O-precovered Ru(0001) (0.25 ML, hcp sites, 2×2), surface Ru atom (bonded to O and 9 Ru, and to Ni of the adsorbate; 1.1 Å below the adsorbate-free surface's top heavy atom; one of 3 alike) beside intact adsorbed NiCp2, areal coverage of 0.99 per square nanometer by r2SCAN on r2SCAN+rVV10 geometries (remark: partly dissociated, with a bond stretched by over 18%) → Bader atomic charge q(Ru) in the electronic ground state 0.20 e, QTAIM charge of Ru in the presence of the core hole, including the hole's charge -0.12 e, difference between the highest and lowest initial-state Ru 3d5/2 shifts of like atoms 0.08 eV
interstitial Ru in amorphous CaMgSi₂O₆, charge: 0, configurational average over supercells by r²SCAN (remark: a learned potential made the glass) → Bader charge on the ruthenium (Ru) atom before migration 0.23 e, net spin moment at the initial site of the migration path 1 μB, distance between Ru and the closest neighboring atom in the initial configuration for migration 2.06 Å, strain energy of the glass in the initial state of migration 5.53 eV
(100)-oriented Si₀.₅Ge₀.₅ in the 2×1 dimer reconstruction with one chemisorbed Cl at every dimer atom, Ru atom (bonded to 4 O) of intact adsorbed RuO4, areal coverage of 0.82 per square nanometer by r2SCAN on r2SCAN+rVV10 geometries (remark: one random arrangement of the alloy; at best metastable, as a reacted form is lower; a bond of the surface opens) → Bader atomic charge q(Ru) in the electronic ground state 1.89 e
Al₃Ni₂ (P-3m1), ruthenium diffusion via vacancies, on the Al sublattice, in a pair with one Al vacancy by r²SCAN (remark: in the lowest pair an atom of Ni has filled the Al vacancy and left its own site empty) → ruthenium Bader net charge in the minimum-energy state -2.57 e, m_Ru, lowest-energy state 0 μB, relaxation volume in the lowest-energy state -1.6 Å³, closest Ru-Al contact in the lowest-energy structure 2.50 Å, closest Ru-Ni contact in the lowest-energy structure 2.56 Å